Computed values

Ga6AsSb5 (space group P3m1)
functional: SevenNet-0 (machine-learned potential)
formation energy from the elements: -0.16 eV atom⁻¹